Simulation summary

At the HSE06 level, the N–vacancy complex (N_C–v_Si) in 3C-silicon carbide in #216 (3C polytype, charge -1, spin 1, about C3v symmetry, nucleus: Si with 4 C at 1.87 to 1.89 Å, 4.64 Å from the atom with the most spin, mean of 3 alike) shows a net spin within the atom's Voronoi cell of 0.003 electrons, a l = 1 component of the spin population in the atom's PAW sphere of 0.002 electrons and a d-orbital spin population in the atom's PAW sphere of 0.001 electrons.
At the PBEsol on HSE06 geometries level, the Y–H complex (Y_Hf–H_i) in ferroelectric orthorhombic hafnium dioxide (charge -1, spin 1/2, about C1 symmetry, nucleus: Hf with 7 O at 2.03 to 2.26 Å, 4.35 Å from the atom with the most spin) (remark: this charge is never the stable one; the electron may be partly the host's own) shows a net spin within the atom's Voronoi cell of 0.007 electrons.